DFT results

When the reaction Si-O + HBr → Si-Br + H-O of one molecule with one Si-O bond in OH-containing amorphous SiO2 (OH/Si molar ratio 1/6, cell composition Si36O75H6) (at one 1.61 Å bond picked as typical, with the attacked Si bonded to 4 O, and the leaving O to 2 Si at an angle of 170° to the bond, before the molecule comes) is calculated with r²SCAN+rVV10 (remark: the glass is a bond-switching model), the Bader atomic charge Q of the attacked silicon centre is 3.28 e and the Bader charge on the leaving O atom is -1.64 e.
When the reaction Si-O + H2 → Si-H + H-O of one molecule with one Si-O bond in amorphous Si44O66 (SiOₓ, x = 1.5) (at one 1.65 Å bond picked for a low product, with the attacked Si bonded to 2 O and 2 Si, and the leaving O to 2 Si at an angle of 153° to the bond, in the product) is calculated with r²SCAN+rVV10 (remark: the glass is a bond-switching model), the Bader atomic charge Q of the attacked silicon centre is 1.65 e, the Bader charge on the leaving O atom is -1.46 e, the Bader charge of the molecule-derived attacking H is -0.63 e and the partial charge (Bader) on the transferred H is 0.65 e.
When the reaction Si-O + NH3 → Si-NH2 + H-O of one molecule with one Si-O bond in amorphous La2Si2O7 (at one 1.61 Å bond picked as typical, with the attacked Si bonded to 4 O, and the leaving O to 1 Si and 2 La at angles of 95° and 139° to the bond, at the transition state) is calculated with r²SCAN+rVV10 (remark: a learned potential made the glass; other bonds change too; the attacked bond doesn't fully break), the Bader atomic charge Q of the attacked silicon centre is 3.20 e, the Bader charge on the leaving O atom is -1.47 e, the Bader charge of the nitrogen from the molecule is -1.44 e and the partial charge (Bader) on the transferred H is 0.55 e.
When the reaction Si-C + HBr → Si-Br + H-C of one molecule with one Si-C bond in organosilicate glass (SiCOH) with CH2 as a quarter of its bridges (modelled as Si32C16O48H32) (at one 1.87 Å bond picked for a low product, with the attacked Si bonded to 2 O and 2 C, and the leaving C to 2 H and 2 Si at angles of 103°, 114° and 116° to the bond, in the product) is calculated with r²SCAN+rVV10 (remark: the glass is a bond-switching model), the Bader atomic charge Q of the attacked silicon centre is 3.01 e, the Bader charge on the leaving C atom is -0.72 e, the Bader charge of the bromine from the molecule is -0.70 e and the partial charge (Bader) on the transferred H is 0.02 e.
We ran r²SCAN+rVV10 on the reaction Si-H + NH3 → Si-NH2 + H2 of one molecule with one Si-H bond in a-Si:H (10% H, H12Si108 cell) (at one 1.5 Å bond picked for a low transition state, with the attacked Si bonded to H at 1.50, Si at 2.35, Si at 2.36 and Si at 2.38 Å, and the leaving H to 1 Si, before the molecule comes) (remark: a learned potential made the glass) and found that its Bader atomic charge Q of the attacked silicon centre is 0.76 e and its Bader charge on the leaving H atom is -0.62 e.
When the reaction Si-O + HCl → Si-Cl + H-O of one molecule with one Si-O bond in glassy HfSiO4 (at one 1.65 Å bond picked as typical, with the attacked Si bonded to 4 O, and the leaving O to 1 Si and 2 Hf at angles of 125° and 137° to the bond, before the molecule comes) is calculated with r²SCAN+rVV10 (remark: a learned potential made the glass), the Bader atomic charge Q of the attacked silicon centre is 3.24 e and the Bader charge on the leaving O atom is -1.48 e.